DFT results

| formula | space group | system | method | remark | result |
|---|---|---|---|---|---|
| CMoNNb | R3m | - | DFT-PBE | - | lattice constant a 3.132 Å; lattice constant c 15.35 Å |
| OSYb2 | P4/mmm | - | DFT-PBE | doubtful | volume 18.1 Å³ per atom |
| CaGe2 | P-3m1 | (11-20) slab, slab thickness = 14.2 Å | DFT-PBE | - | mean distance to the nearest neighbour 2.721 Å; distance between the film's outermost nuclei 12.69 Å; shortest distance between two atoms 2.508 Å |
| GeSb2Se4 | - | arsenic on the selenium site (AsSe) (next to 3 Sb) in a sheet, with 25% arsenic and +2.4% equibiaxial strain in the sheet plane | rev-vdW-DF2 | doubtful | work function 5.95 eV |
| CrB-type BNb | Cmcm | (001) slab, slab thickness = 9.5 Å | DFT-PBE | - | surface energy 3.22 J/m² |
| Bi2Sb2Se3Te3 | - | I substituting for Te (site 2 of 3) in a sheet, 1 in 6 | HSEsol | doubtful | net spin moment of the cell 0.000 μB; largest spin moment on one atom 0.000 μB |
| CN2Ti2Zr | P3m1 | (11-20) slab, slab thickness = 9.3 Å | DFT-PBEsol | - | work function 3.24 eV |
| As8CdZn3 | C222 | neutral arsenic vacancy (VAs) (next to 2 As, 1 Cd and 1 Zn), 24-atom supercell | WC | - | calculated widest gap near the Fermi level 0.489 eV; calculated gap between filled and empty levels 0.000 eV |